Calculated properties

According to rev-vdW-DF2, rutile-type cobalt fluoride (remark: open d shells are described poorly without a U) has a shortest Co-Co distance of 3.200 Å, a shortest Co-F distance of 2.005 Å and a shortest F-F distance of 2.614 Å.
According to rev-vdW-DF2, cobalt(II) oxide (R3m, no. 160) (remark: has imaginary modes; open d shells are described poorly without a U) has a shortest Co-Co distance of 3.122 Å, a shortest Co-O distance of 1.877 Å and a shortest O-O distance of 3.122 Å.
At the r2SCAN level, the Σ5 (310) twin boundary in B20 CoSi shows a shortest Co-Co distance of 2.57 Å, a shortest Co-Si distance of 2.18 Å and a shortest Si-Si distance of 2.50 Å.
According to rev-vdW-DF2, O1-cobalt dioxide (P-3m1, no. 164) (remark: has imaginary modes; open d shells are described poorly without a U) has a shortest Co-Co distance of 2.805 Å, a shortest Co-O distance of 1.867 Å and a shortest O-O distance of 2.463 Å.